Within r²SCAN+rVV10, a Ni_Cu[0] center (next to 8 Al, 3 Cu and 3 Ni) in orthorhombic Al6Cu3Ni2Co (Cmmm) (vs. pure elements, 24 atoms/cell) is found to have an E_form of -0.84 eV.
Within SevenNet-l3i5 (machine-learned potential), a neutral Se vacancy (site 5 of 6) in TaMo3Se6Te2 (P1) (24-atom cell, from the pure elements) (remark: doubtful: it includes the strain energy of another functional's geometry) is found to have an E_form of 2.59 eV.
Within DFT (LDA), a neutral P vacancy (site 2 of 4) in MnCoP6 (C2/m) (32-atom cell, from the pure elements) (remark: doubtful: it includes the strain energy of another functional's geometry) is found to have an E_form of 3.21 eV.
Within SevenNet-l3i5 (machine-learned potential), a F_i[0] center in trigonal Cd3MgSeTe3 (P3m1) (vs. pure elements, 32 atoms/cell) is found to have an E_form of -3.23 eV.
A neutral Rh-on-Ag antisite in Ba8RhPtAg2 (P2/m) (24-atom cell, from the pure elements) was studied in DFT-PBEsol, where its E_form equals 0.06 eV.
A V_Ti[0] center (next to 3 N) in trigonal GaTi3CN (P-3m1) (vs. pure elements, 48 atoms/cell) was studied in SevenNet-0 (machine-learned potential), where its E_form equals 3.30 eV.
A neutral N interstitial in Y8Ge3SbTe4 (R-3m) (32-atom cell, from the pure elements) was studied in rev-vdW-DF2 (remark: doubtful: it includes the strain energy of another functional's geometry), where its E_form equals -0.60 eV.
Within DFT-PBEsol, a H_i[0] center in triclinic Zr4ScN (P-1) (vs. pure elements, 36 atoms/cell) is found to have an E_form of -1.03 eV.